crystal & system & method & remark & d$_{min}$(Ga–O), q = +1 [Å] & magnitude of the Ga displacement from its lattice site for defect charge +1 [Å] \\
\hline
zircon-type hafnium orthosilicate & Ga$_{\mathrm{Si}}$ & DFT-HSE06 & this charge state isn't settled & 1.73 & 0.28 \\